First-principles data

hexagonal HfAuZn4 (11-20) in P6/mmm, 4.3 Å thick layer
functional: hybrid DFT (HSE06)
calculated VBM–CBM gap: 0.0 eV